r2SCAN gives Al2KGe2 [I4/mmm] a volume per atom of 24.3 Å³ per atom. r2SCAN predicts that the (011) facet of Ga9Ag2Mg3 [Immm] has an E_surf of 0.65 J/m2. phonons alone in r2SCAN, at 300 K gives AlTi4N2 [Cmcm] a r2SCAN electron mean free path at 300 K, including any spin-orbit correction of 4.9 nm and a phonon-limited electrical resistivity at 300 K of 38.80 micro-ohm cm. r2SCAN predicts that CuPd5Mn2 [Cmmm] has a mass density of 10.13 g cm⁻³, an E_compound − E_competing phases of 14 meV/atom, an energy of cohesion of 4.22 eV/atom and an electronic density of states at the Fermi level N(E_F) of 0.49 per eV per atom. r2SCAN+rVV10 predicts that 2H-WSe2 has a bulk modulus B of 52 GPa. As measured, it has a bulk modulus of 72 GPa. r2SCAN+rVV10 predicts that the (10-10) facet of Th7Te12 [P-6] has an E_surf of 0.61 J/m2. optB86b-vdW gives ZrOTe [P4/nmm] a formation energy from the elements of -2.26 eV/atom. r2SCAN gives Ce2CaN3 [C2/m] a magnetic moment of 0.16 μ_B/atom. HSE06 predicts that InHg2CuSe4 [I-4] has a formation energy from the elements of -0.46 eV/atom. r2SCAN predicts that the (101) facet of GaCuSiSe4 [I-4] (remark: may be polar) has an E_surf of 0.51 J/m2. r2SCAN gives Ba2NpO5 [C2/c] a computed energy gap of 1.94 eV. r2SCAN predicts that scheelite-type TcRbO4 has a mass density of 3.67 g cm⁻³, an E_compound − E_competing phases of -154 meV/atom and an energy of cohesion of 4.91 eV/atom.